Calculated properties

r2SCAN meta-GGA gives hexagonal TiZn3 (P63/mmc, No. 194) (constrained to the ZrZn3 lattice) a phonon-limited basal-plane resistivity at 300 K of 51.44 μΩ cm, a phonon-limited electrical resistivity ρc at 300 K of 58.56 μΩ cm, a λep of 0.647 and an average distance an electron travels between collisions at 300 K of 3.437 nm.

r2SCAN meta-GGA gives rhombohedral As2In5N2P (R3m, No. 160) ((0001) biaxial strain, ε∥ = +2.4%, ε⊥ = 0) a density of states within about 0.2 eV of the Fermi energy of 0.078 states/eV per atom, a total energy per atom referenced to zero strain of 12.71 meV/atom and a direction-averaged in-plane stress σip (positive for tension) of 3.590 GPa.

r2SCAN meta-GGA predicts that tetragonal tin carbide (P42/mnm, No. 136) has a lowest zone-centre optic mode frequency (negative when imaginary) of 51.65 cm-1, an isotropic average of the lattice thermal conductivity tensor at 300 K of 121.7 W m-1 K-1, a lattice thermal conductivity κ⊥ (normal to c) at 300 K of 108.3 W m-1 K-1, a c-axis component of the lattice thermal conductivity tensor at 300 K of 148.6 W m-1 K-1 and an average κL at 300 K (isotopically pure) of 159.4 W m-1 K-1.

HSE06 hybrid DFT gives HgBe3S2Se2 (Cmm2) a highest Γ-point phonon frequency of the simulation cell of 549.3 cm-1.

r2SCAN+D4 predicts that rhombohedral F6Na8S (R-3, No. 148) has a heat of formation of -2.51 eV per atom.

GAM gives rhombohedral BeCd3S3Te (R3m, No. 160) a second-order elastic constant C33 of 85.40 GPa, a second-order elastic constant C44 of 19.77 GPa, a VRH Poisson's ratio of 0.306, a longitudinal wave speed cL in a polycrystal of 4.064 km s⁻¹, a polycrystalline transverse sound velocity of 2.148 km s⁻¹ and a Debye temperature (elastic) of 241.6 K.

WC gives Y3AlSb4 (R3m) a heat of formation of -0.40 eV per atom.

r2SCAN+D3(BJ) gives hexagonal Br2GdH (P63/mmc, No. 194) (remark: without LO-TO splitting) a highest Γ-point phonon frequency of 1109 cm-1.

GGA-PBEsol predicts that PdAl2 (Fm-3m) (remark: without LO-TO splitting) has a highest Γ-point phonon frequency of 284 cm-1.

r2SCAN meta-GGA gives rhombohedral O3SbSc (R3m, No. 160) a unit-cell parameter a of 5.857 Å, a unit cell dimension c of 7.466 Å, a D_calc of 4.822 g/cc, a mean nearest-neighbour distance of 2.009 Å and an average nearest-neighbor distance around Sc (CN = 6) of 2.141 Å.

SevenNet-0 (machine-learned potential) gives tetragonal B2La2N2NiRh (P-4m2, No. 115) a lowest zone-centre optic mode frequency (negative when imaginary) of 81.06 cm-1.

HSE06 hybrid DFT predicts that cubic HfMgPd2 (Fm-3m, No. 225) has a density of states within about 0.2 eV of the Fermi energy of 0.454 states/eV per atom and a ⟨vF⟩ of 7.746 10⁵ m/s.

PET-MAD-S 1.6+D3(BJ) (machine-learned potential) predicts that gamma-selenium dioxide (remark: without LO-TO splitting) has a highest Γ-point phonon frequency of 926 cm-1.

HSE06 hybrid DFT predicts that monoclinic O6SbSr2Y (C2/m, No. 12) has an electron band mass of 0.40 m₀.

DFT-LDA predicts that TiFeCoGa (F-43m) has a density of states within about 0.2 eV of the Fermi energy of 0.189 states/eV per atom and a ⟨vF⟩ of 2.466 10⁵ m/s.

GGA-PBEsol predicts that SrCa2As2 (P-3m1) has an orientationally averaged effective hole mass (harmonic average) of 0.494 m₀, an isotropic shear modulus μ (Hill approximation) of 21.70 GPa, a VRH Young's modulus of 55.04 GPa, a second-order elastic constant C11 of 72.24 GPa and a second-order elastic constant C12 of 32.59 GPa.